Formula, System, Functional, Remark, ⁶⁷Zn NQCC (C_Q) [MHz]
amorphous phase of InGaZnO₄ (270 K/ps quench), "Zn atom (bonded to 5 O at 1.92 to 2.13 Å), no defects, quench #3", r2SCAN with semicore states, such values missed their lab check; a learned potential made the glass, -24.8